DFT results

formula & symmetry & case & method & density of states within about 0.4 eV of the Fermi energy [states/eV per atom] \\
\hline
Ta3Al5 & Pmmm & Sn substituting for Al (site 1 of 4), 10% Sn & LDA & 0.538 \\
SrCaRu$_{2}$O$_{6}$ & Amm2, No. 38 & neutral vacancy on the oxygen sublattice ($\mathrm{V_{O}}$) (site 2 of 4), 30 atoms per supercell & PBEsol & 0.660 \\